Calculated properties

PBEsol+D3(BJ) run on copper aluminum ditelluride (CuAlTe₂) (Pm, monoclinic) finished: directional harmonic mean hole mass ⟨1/mh*⟩⁻¹ = 0.307 m₀
r2SCAN+rVV10 run on Ti₂Si₃C₅ (I4̄m2, tetragonal) finished: directional harmonic mean hole mass ⟨1/mh*⟩⁻¹ = 0.668 m₀
HISS run on Ba4Zr3O10 (I4/mmm) (remark: doubtful) finished: directional harmonic mean hole mass ⟨1/mh*⟩⁻¹ = 1.363 m₀
DFT (PBEsol) run on Na2TlPO4 (I-42m) (remark: doubtful) finished: directional harmonic mean hole mass ⟨1/mh*⟩⁻¹ = 0.862 m₀
TASK run on CoZrAs (F4̄3m, cubic) finished: directional harmonic mean hole mass ⟨1/mh*⟩⁻¹ = 1.097 m₀
OFR2 run on AlIn₂ScN₄ (R3̄m, rhombohedral) finished: directional harmonic mean hole mass ⟨1/mh*⟩⁻¹ = 0.587 m₀
TASK run on InTlYCsI₆ (R3, rhombohedral) finished: directional harmonic mean hole mass ⟨1/mh*⟩⁻¹ = 1.089 m₀
TASK run on In₂SrP₂ (R3̄m, rhombohedral) finished: directional harmonic mean hole mass ⟨1/mh*⟩⁻¹ = 0.211 m₀
DFT (r2SCAN) run on InBiSrBaS₅ (Cmc2₁, orthorhombic) finished: directional harmonic mean hole mass ⟨1/mh*⟩⁻¹ = 0.807 m₀, highest Γ-point phonon frequency of the simulation cell = 352.2 cm-1, ΔE_mix vs. Cmc21 Ba₂BiInS₅ and Cmc21 Sr₂BiInS₅ = 1.061 meV per atom
AM05 run on Zn₄HgTe₅ (R3m, rhombohedral) finished: directional harmonic mean hole mass ⟨1/mh*⟩⁻¹ = 0.138 m₀
DFT (r2SCAN) run on Li₂Be₂PBi (P4mm, tetragonal) finished: directional harmonic mean hole mass ⟨1/mh*⟩⁻¹ = 0.242 m₀
r2SCAN+D4 run on MgCd3Zn3Se7 (R3m) finished: directional harmonic mean hole mass ⟨1/mh*⟩⁻¹ = 0.345 m₀
DFT (PBEsol) run on Mg4O3F2 (C2/m) finished: directional harmonic mean hole mass ⟨1/mh*⟩⁻¹ = 2.549 m₀, Hill shear modulus = 74.74 GPa, modulus of elasticity (Hill average) = 184.0 GPa, Poisson's ratio from the Hill-averaged bulk and shear moduli = 0.231, longitudinal sound velocity vl (polycrystalline) = 8.111 km s⁻¹
DFT (r2SCAN) run on ZnHgCdSe₃ (Cm, monoclinic) finished: directional harmonic mean hole mass ⟨1/mh*⟩⁻¹ = 0.148 m₀, highest Γ-point phonon frequency of the simulation cell = 217.1 cm-1, ΔE_mix vs. P3m1 Hg₂ZnSe₃ and P3m1 Cd₂ZnSe₃ = 1.780 meV per atom
DFT (r2SCAN) run on TiAg₂Fr₂Te₄ (C222, orthorhombic) (remark: doubtful) finished: directional harmonic mean hole mass ⟨1/mh*⟩⁻¹ = 0.625 m₀
DFT (r2SCAN) run on SnCd₂SiAs₄ (I4̄, tetragonal) finished: directional harmonic mean hole mass ⟨1/mh*⟩⁻¹ = 0.117 m₀
rMS-RPBEl run on Mg₅O₂Te₃ (I4̄m2, tetragonal) finished: directional harmonic mean hole mass ⟨1/mh*⟩⁻¹ = 0.572 m₀
DFT (r2SCAN) run on Ga₂SeTe₂ (Cc, monoclinic) finished: directional harmonic mean hole mass ⟨1/mh*⟩⁻¹ = 0.440 m₀
LAK run on Al₂Ga₂N₃P (Cmm2, orthorhombic) (remark: doubtful) finished: directional harmonic mean hole mass ⟨1/mh*⟩⁻¹ = 0.437 m₀
DFT (PBEsol) run on NbAl₂LiO₆ (R3, rhombohedral) finished: directional harmonic mean hole mass ⟨1/mh*⟩⁻¹ = 2.311 m₀, Hill shear modulus = 84.07 GPa, modulus of elasticity (Hill average) = 215.7 GPa, C11 = 317.1 GPa, C12 = 144.2 GPa
DFT (r2SCAN) run on Ga3ScO6 (R-3) finished: directional harmonic mean hole mass ⟨1/mh*⟩⁻¹ = 1.854 m₀
TASK run on PtSr₂TeO₆ (C2/m, monoclinic) finished: directional harmonic mean hole mass ⟨1/mh*⟩⁻¹ = 2.845 m₀
DFT (PBEsol) run on RbCu3OSe (P3m1) finished: directional harmonic mean hole mass ⟨1/mh*⟩⁻¹ = 0.711 m₀, Hill shear modulus = 7.81 GPa, modulus of elasticity (Hill average) = 20.70 GPa, C11 = 38.06 GPa, C12 = 21.35 GPa
hybrid DFT (HSE06) run on Cd2Sn2AsP2Sb (C2) finished: directional harmonic mean hole mass ⟨1/mh*⟩⁻¹ = 0.103 m₀, ΔE_mix vs. C2 Cd₂Sn₂As₃Sb and C2 Cd₂Sn₂P₃Sb = 5.544 meV per atom